Computed values

Q: What does r2SCAN on PBEsol geometries give for NiSi as a non-crystalline solid (amorphized by a melt-quench cycle) (remark: a learned potential made the glass)?
A: The approximate fractional Ni character of the projected DOS at εF is 82 % and the approximate fractional Si character of the projected DOS at εF is 18 %.

Task: estimate the r2SCAN on PBEsol geometries result for randomly distributed substitutional Ir on Si sites in orthorhombic iridium monosilicide (Pnma, #62) (24% of Si sites, equivalent to 12.0 per 100 total lattice sites) (remark: many defects may have changed form on relaxing; a cell changed shape, which a film might not allow).
Answer: approximate percentage of the projected density of states at EF on Si atoms 5 % and approximate percentage of the projected density of states at EF on Ir atoms 95 %

Task: estimate the r2SCAN on PBEsol geometries result for randomly distributed substitutional Si on Mo sites in tetragonal dimolybdenum nitride (I41/amd, #141) (5% of Mo sites, equivalent to 3.1 per 100 total lattice sites) (remark: the perfect host distorts too; even the perfect host changes shape in PBEsol, so it may not keep this structure).
Answer: approximate percentage of the projected density of states at EF on Mo atoms 94 %, approximate percentage of the projected density of states at EF on N atoms 5 % and approximate percentage of the projected density of states at EF on Si atoms 0.0 %

Q: What does r2SCAN on PBEsol geometries give for randomly distributed substitutional Al on W sites in tetragonal ditungsten nitride (I41/amd, #141) (18% of W sites, equivalent to 12.0 per 100 total lattice sites)?
A: The approximate percentage of the projected density of states at EF on W atoms is 91 %, the approximate percentage of the projected density of states at EF on N atoms is 8 % and the approximate percentage of the projected density of states at EF on Al atoms is 1 %.